Simulation summary

crystal, space group, functional, ⟨d⟩ from the Mg site to its 4 NNs [Å]
ordered Cd0.2Mg0.8Se0.3S0.1Te0.6, Pm, r2SCAN, 2.688
magnesium tin oxide Mg2SnO4, C2/m, r2SCAN, 1.994
magnesium mercury sulfide MgHg2S3, Cc, r2SCAN, 2.447
Mg3Zn3S2Se4, Cm, HSE06, 2.506
Ag2MgSnSe2Te2, C2, r2SCAN, 2.714